tetragonal Ba2LaMn2O7 (I4/mmm, tetragonal) by DFT (r2SCAN) -> largest spin moment on one atom 3.360 μB